Computed values

When ZrFeIr [Imma, orthorhombic] is calculated with DFT-r2SCAN, the states at Fermi level with spin-orbit coupling is 0.58 per eV per atom and the cohesive energy with spin-orbit coupling is 6.16 eV/atom.

We ran DFT-r2SCAN on SrAg3F6 [Cmmm, orthorhombic] and found that its gap slope with pressure is -24.0 meV/GPa, its theoretical gap slope with log volume is 1.42 eV, its theoretical least direct gap slope with log volume is 1.15 eV, its log moment slope with log volume is 0.96 and its hydrostatic bulk modulus is 59.0 GPa.

We ran r2SCAN+rVV10 on NpSn2S4 [Cmmm, orthorhombic] and found that its net moment is 0.0 μB per atom.

When SrScGa4 [P6/mmm, hexagonal] is calculated with DFT-r2SCAN, the absorption of a small sphere in water (400 to 700 nm) is 14 μm²/μm³ and the absorption of a small sphere in water (700 to 1350 nm) is 7.3 μm²/μm³.

We ran DFT-r2SCAN on Sc4Co2CuGa [R-3m] and found that its mean Bader charge (Sc) is 1.45 e, its mean Bader charge (Co) is -1.40 e, its mean Bader charge (Cu) is -1.47 e and its mean Bader charge (Ga) is -1.52 e.

We ran DFT-r2SCAN on bismuth(III) phosphate (BiPO4) [Pmn21, orthorhombic] and found that its mean Bader basin volume (Bi) is 17.8 Å³, its mean Bader basin volume (P) is 2.8 Å³ and its mean Bader basin volume (O) is 15.1 Å³.

We ran DFT-r2SCAN on Bi2Pt2O7 [Fd-3m] and found that its electrons per atom (filled shells, Bi 6s) is 1.8, its band centre from the valence band top (filled shells, Bi 6s) is -9.15 eV, its electrons per atom (filled shells, Bi 6p) is 1.3, its band centre from the valence band top (filled shells, Bi 6p) is -4.85 eV, its electrons per atom (filled shells, Pt 5d) is 7.6 and its band centre from the valence band top (filled shells, Pt 5d) is -4.37 eV.

We ran DFT-r2SCAN on BiPt2O6 [P-31m] and found that its shear modulus is 63.9 GPa, its Young's modulus is 167 GPa, its Poisson ratio is 0.31, its density is 10.1 g/cm³, its hydrostatic bulk modulus is 134 GPa and its universal anisotropy index is 0.80.

We ran DFT-r2SCAN on La3Pt7Cu2 [R-3m, rhombohedral] and found that its field gradient Vzz (Cu) is -4.66 ×10²¹ V/m², its field gradient's asymmetry (Cu) is 0.00, its quadrupole coupling size (Cu) is 24.8 MHz and its highest NQR line (Cu) is 12.4 MHz.

We ran r2SCAN+rVV10 on CdGeBi2 [I-42d, tetragonal] and found that its permittivity at 633 nm (ε1) is 9.6 and its permittivity at 633 nm (ε2) is 12.

We ran DFT-r2SCAN on LaYGa6 [P4/mmm, tetragonal] and found that its mean Bader charge (La) is 1.22 e, its mean Bader charge (Y) is 1.49 e and its mean Bader charge (Ga) is -0.45 e.

When Ba12Pt5P [C2/m] is calculated with r2SCAN+rVV10, the states at the Fermi level is 0.64 per eV per atom.